DFT results

With PBE+U, we obtain for EuNi4Cd4 (P63/mmc) a largest single-site spin moment (m_max) of 6.720 μ_B.
Calculations on KMnH3 (Pm-3m) (FM spin arrangement) with DFT-PBE yield a largest single-site spin moment (m_max) of 3.792 μ_B.